Simulation summary

formula & space group & system & theory & remark & highest stable charge state [e] & lowest stable charge state q [e] \\
\hline
rhombohedral yttrium oxide fluoride & R-3m, #166 & Rh substituting for Y (RhY) & DD-RSH-CAM & the carriers may be the host's own; a charge may not be stable; a further charge may be stable & 3 & -4 \\